DFT results

formula; space group; case; functional; remark; result
orthorhombic hafnium carbodiimide; Pnnm; -; r2SCAN+rVV10; -; calculated band gap 2.68 eV
rhombohedral Al1 B2 Cr1 O6; R-3; temperature: 300, grain: 20; r2SCAN+U; without scattering by spins; "largest principal value of the r2SCAN+U BTE lattice thermal conductivity tensor at room temperature 43.48 W/m-K; orientation-averaged κph at room temperature with all elements monoisotopic (Boltzmann transport, r2SCAN with a Hubbard U correction) 42.25 W/m-K; lattice thermal conductivity along the a axis at room temperature from the Boltzmann transport equation with r2SCAN+U 43.48 W/m-K; b-axis κL at room temperature from the phonon BTE with r2SCAN+U 43.48 W/m-K; phonon thermal conductivity in the c direction at room temperature from the BTE with r2SCAN+U force constants 37.55 W/m-K"
tetragonal Au1 Cu2 P1 Se4; I-42m; -; r2SCAN meta-GGA; -; ΔEf -0.12 eV per atom
monoclinic Ba8 Pd3 Pt2; C2/m; -; the bands' velocities (r2SCAN, with PBEsol's spin-orbit correction); -; plasma frequency (r2SCAN, with any SOC correction) 2.05 eV
rhombohedral ordered Ga1.5Al0.5O3; R3; temperature: 300, carriers: electrons, doping: 19; r2SCAN meta-GGA; -; "electron drift mobility along the second-best axis at room temperature from AMSET 292 cm² V⁻¹ s⁻¹; ratio of POP to total scattering rate for electrons in the pristine crystal at room temperature 92 %; inverse electron lifetime due to polar phonons in the impurity-free crystal at room temperature 18.5 per ps; electron mobility at n = 10¹⁹ cm⁻³ and 300 K (AMSET) 171 cm² V⁻¹ s⁻¹; electrical conductivity at an electron concentration of 10¹⁹ cm⁻³ and 300 K (AMSET) 274 S/cm; n-type PF_max at room temperature (AMSET, best axis) 4.2 μW/(cm K²)"
orthorhombic B4 La2 Pd1 Rh5; Pmmm; -; r2SCAN meta-GGA; -; magnetic moment per atom 0.00 μ_B/atom
tetragonal Al2 Ge1 N4 Zn1; P-42m; -; r2SCAN meta-GGA; -; bulk elastic modulus 202 GPa
Ge24Se5; Imm2; -; r2SCAN meta-GGA; -; volume per atom 25.9 Å³/atom
tetragonal Cd1 Ce2 N2 Se2; P42/nmc; -; strained cells' stresses (r2SCAN); -; AMSET input longitudinal modulus 125 GPa
orthorhombic Ac2 H1 O2 P1; Pbcm; -; r2SCAN+D4; -; magnetic moment per atom 0.00 μ_B/atom
orthorhombic vanadium(III) oxyfluoride; Pnma; temperature: 300; HSE06 hybrid DFT; without scattering by spins; "phonon thermal conductivity in the direction of highest conductivity at room temperature from HSE06 Boltzmann transport calculations 33.69 W/m-K; mean phonon thermal conductivity κph at room temperature for isotopically pure material (Boltzmann transport, HSE06) 20.37 W/m-K; a-axis lattice thermal conductivity at room temperature (BTE, HSE06) 14.11 W/m-K; phononic thermal conductivity κph parallel to the crystallographic b axis at room temperature from the BTE at the HSE06 level 13.25 W/m-K; κL,c (300 K, BTE, HSE06) 33.69 W/m-K"
tetragonal Al30 Cd1 Sb32 Si1; P-42m; -; r2SCAN+rVV10; -; "elastic shear modulus 27 GPa; Young modulus 69 GPa"